| Formula | Space group | Case | Method | Remark | Result |
|---|---|---|---|---|---|
| Cs3ZnCl5 | I4/mcm | -1.5% uniaxial strain along [110] | DFT (PBE) | doubtful | directionally averaged hole effective mass (harmonic mean) 2.168 m_e |
| TiMoAl2 | Pmmm | - | EAM (force field) | - | V/N 17.4 Å^3/atom |